Simulation summary

W(110)-(2×1) with 0.5 ML of O in threefold hollow sites, Mo atom (in C5MoO5; bonded to 5 C, and to O of the surface) of reacted Mo(CO)6 (split into C5MoO5 (on O) and CO (on W)), coverage 0.88 per nm²; r²SCAN+rVV10 (remark: other products may be lower); smallest bonded Mo–C distance 1.98 Å; maximum Mo–C bond length 2.09 Å; Mo–O bond length to the surface 2.24 Å; height above the topmost non-hydrogen atom of the adsorbate-free surface 2.0 Å